Simulation summary

We ran RPBE//rev-vdW-DF2 on the reaction MoH(CO)3* → Mo(CO)3* + H* on Mo(110) (remark: this method puts whole depositions too far uphill) and found that its reaction energy E_rxn, non-interacting separate adsorbates is -0.54 eV.
When the reaction RuO(PhEt)* → RuO* + PhEt* on Ru(10-15) (PhEt: ethylbenzene) is calculated with optB88-vdW//rev-vdW-DF2 (remark: this method puts whole depositions too far uphill), the reaction energy E_rxn, non-interacting separate adsorbates is -0.28 eV.
We ran r²SCAN+rVV10 on the reaction [C2H3O2]* + Ru(tmm)(CO)3 → [C2H3O2]Ru(tmm)(CO)2* + CO (Ru(tmm)(CO)3 = tricarbonyl(trimethylenemethane)ruthenium) at a full inhibitor layer of acetic acid (bound by AcOH + OH* → C2H3O2* + H2O; 3.4 per nm²) on amorphous SiO2 with 4.1×10¹⁴ OH/cm² (1.45 nm² cell) (remark: not checked against measurements; one patch of a glass that a learned potential made; the slab has a lower form) and found that its reaction energy before product desorption, relative to the separated reactants is 0.76 eV and its net reaction energy with reactants and products at infinite separation is 0.91 eV.
We ran rev-vdW-DF2 on the reaction AlFI2* → AlI2* + F* on Al-terminated γ-TiAl(110) (remark: this method puts whole depositions too far uphill) and found that its reaction energy E_rxn, non-interacting separate adsorbates is 0.31 eV.
When the reaction O-H* + SiMe3(NEt2) → O-SiMe3* + HNEt2 (SiMe3(NEt2) = (diethylamino)trimethylsilane) on amorphous HfO2 with 6.7×10¹⁴ OH/cm² (1.19 nm² cell) is calculated with rev-vdW-DF2//r²SCAN+rVV10 (remark: not checked against measurements; one patch of a glass that a learned potential made), the reaction energy before product desorption, relative to the separated reactants is -1.13 eV, the net reaction energy with reactants and products at infinite separation is -0.66 eV, the overall reaction energy, separated reactants to separated products (annealed surface) is -0.76 eV and the desorption energy of the gaseous by-product is 0.47 eV.
When the reaction Mo(CO)5* + H2 → Mo(CO)5(H2) (which leaves the surface) on β-Si3N4(0001) with 6.0 OH and 6.0 NH per nm², carrying the product of Mo(CO)6 → Mo(CO)5* + CO (1.50 nm² cell) is calculated with r²SCAN+rVV10 (remark: not checked against measurements; the slab has a lower form), the reaction energy before product desorption, relative to the separated reactants is -0.06 eV, the net reaction energy with reactants and products at infinite separation is 0.51 eV and the desorption energy of the gaseous by-product is 0.57 eV.
We ran optB88-vdW//rev-vdW-DF2 on the reaction AlH(Me-amd)* → Al(Me-amd)* + H* on Ir(111) (Me-amd: N,N'-dimethylacetamidinate) (remark: this method puts whole depositions too far uphill; a bond is so stretched that an adsorbate may be little more than its pieces) and found that its reaction energy E_rxn, non-interacting separate adsorbates is 0.08 eV.
When the etch step (*Si)3SiH + F(g) → (*Si)3Si• + HF(g) (F• taking H) on hydrogen-terminated silicon (111) with one Si-H bond per top-layer atom (1.15 nm² cell) is calculated with HSE06-D3(BJ)//r²SCAN+rVV10 (remark: not checked against measurements), the reaction energy ΔEr (free reactants → free products) is -2.50 eV, the ΔE (separated reactants → adsorbed products) is -2.67 eV and the desorption energy of the gas-phase product is 0.17 eV.
We ran r²SCAN+rVV10//rev-vdW-DF2 on the bond-breaking step NH3* → NH2* + H* on chlorine-precovered rhodium (111), 4.0 Cl nm⁻² (1.01 nm² cell) (remark: not checked against measurements; the slab's lower magnetic state isn't used) and found that its reaction energy E_rxn, non-interacting separate adsorbates is 0.45 eV.